DFT results

Calculations on Ir4InB4 (P4_2/n) with DFT (r2SCAN) yield a dNN(B–B) of 1.82 Å, a dNN(Ir–B) of 2.11 Å and a dNN(In–B) of 2.62 Å.
With DFT (r2SCAN), we obtain for Mg2Pd2CuZn5 (P4/mbm) a dNN(Pd–Zn) of 2.50 Å, a dNN(Mg–Pd) of 2.58 Å and a dNN(Cu–Zn) of 2.66 Å.
Calculations on YSc2Mg (I4/mmm) with DFT (r2SCAN) yield a dNN(Y–Mg) of 3.26 Å and a dNN(Sc–Sc) of 3.27 Å.
With DFT (r2SCAN), we obtain for Ta2V4Zn3N3 (C2/c) a dNN(V–N) of 1.94 Å, a dNN(Ta–N) of 2.19 Å and a dNN(Zn–Zn) of 2.54 Å.
Calculations on Y3FeAg (P2_1/m) with DFT (r2SCAN) yield a dNN(Fe–Fe) of 2.39 Å, a dNN(Y–Fe) of 2.92 Å and a dNN(Y–Ag) of 2.98 Å.
Calculations on Pd3Te (I-4) with DFT (r2SCAN) yield a dNN(Pd–Te) of 2.63 Å.
With DFT (r2SCAN), we obtain for Cu10Fe2Sb4S13 (I-42m) a dNN(Cu–S) of 2.24 Å, a dNN(Fe–S) of 2.24 Å and a dNN(Sb–S) of 2.44 Å.
With DFT (r2SCAN), we obtain for ZrFeAl (Imma) a dNN(Fe–Al) of 2.57 Å, a dNN(Fe–Fe) of 2.57 Å and a dNN(Zr–Fe) of 2.96 Å.
Calculations on Hf15In4Al (P4/mmm) with DFT (r2SCAN) yield a dNN(Hf–Al) of 3.05 Å, a dNN(Hf–Hf) of 3.05 Å and a dNN(Hf–In) of 3.11 Å.
Calculations on Cs3Rb2InBr6 (C2/m) with r²SCAN+rVV10 yield a dNN(In–Br) of 3.35 Å, a dNN(Rb–Br) of 3.41 Å and a dNN(Cs–Br) of 3.56 Å.
With DFT (r2SCAN), we obtain for TaMoIr2 (I4/mmm) a dNN(Mo–Ir) of 2.78 Å and a dNN(Ta–Ir) of 2.78 Å.
Calculations on La2Ni4AuSn3 (P-4m2) with DFT (r2SCAN) yield a dNN(Ni–Sn) of 2.51 Å, a dNN(Ni–Au) of 2.57 Å and a dNN(La–Ni) of 3.34 Å.
Calculations on Rb2HgNpBr6 (R3) with r²SCAN+U yield a dNN(Np–Br) of 2.78 Å, a dNN(Rb–Br) of 3.46 Å and a dNN(Hg–Br) of 3.69 Å.
Calculations on Ca2RhZrO6 (P2_1/c) with DFT (r2SCAN) yield a dNN(Rh–O) of 1.97 Å, a dNN(Zr–O) of 2.06 Å and a dNN(Ca–O) of 2.35 Å.
With DFT (r2SCAN), we obtain for CaCF (C2/m) a dNN(C–C) of 1.25 Å and a dNN(Ca–F) of 2.35 Å.
Calculations on TiIr3Ga2 (P4/mmm) with DFT (r2SCAN) yield a dNN(Ir–Ga) of 2.61 Å and a dNN(Ti–Ir) of 2.72 Å.